First-principles data

One impact of a neutral 25 eV N atom on clean m-HfO<sub>2</sub>(-111) (perpendicular impact, aimed 0.80 Å laterally from an O atom 1.2 Å beneath the top and 1.59 Å from a Hf atom 1.2 Å beneath the top, 0 K slab, at the instant of greatest force on the projectile) was studied in PBEsol on r2SCAN geometries (remark: not checked against measurements; one trajectory, not a mean), where its potential energy change ΔE<sub>pot</sub> from the resting slab and far-off projectile equals 8.04 eV. Within RPBE on r2SCAN geometries, one impact of a neutral 25 eV Ne atom on adsorbate-free buckled-dimer Si(100)-p(2×2) surface (normal incidence, aimed 0.1 Å from the topmost Si atom, impact parameters 0.10 Å to top-layer Si and 1.82 Å to Si lying 1.4 Å below the top, slab temperature 0 K, at maximum force on the projectile) (remark: not checked against measurements; one trajectory, not a mean) is found to have a potential energy change ΔE<sub>pot</sub> from the resting slab and far-off projectile of 14.76 eV. Within r²SCAN, one impact of a neutral 50 eV Ar atom on α-cristobalite SiO<sub>2</sub> (101) with 4.9 Q3 silanols/nm², after 2.5 HCl/nm² was added (incident along the normal, on a line that passes 1.64 Å from O 0.3 Å below the top and 1.97 Å from H at the top, slab at 0 K, at the moment of the greatest force on the projectile) (remark: not checked against measurements; one trajectory, not a mean) is found to have a potential energy change ΔE<sub>pot</sub> from the resting slab and far-off projectile of 22.18 eV.